Calculated properties

## CmNiSnH2 (space group P63/mmc)
r²SCAN results
in-plane strain for the best simple symmetry-conserving match to the cobalt (0001) substrate: 1.5 %

## Mn₇NiSn (space group P3m1)
r²SCAN results
in-plane strain for the best simple symmetry-conserving match to the cobalt (0001) substrate: 2.2 %